Simulation summary

Na₈Se₃O (No. 221)
functional: DFT (r2SCAN)
remark: doubtful: the cell and its end members may not have kept one structure
energy of mixing from Na2Se and Na2O in the Fm-3m structure: 76 meV/atom

Na₈SeO₃ (No. 221)
functional: PET-OMAD-S (machine-learned potential)
remark: doubtful: the cell and its end members may not have kept one structure
energy of mixing from Na2Se and Na2O in the Fm-3m structure: 91.64 meV/atom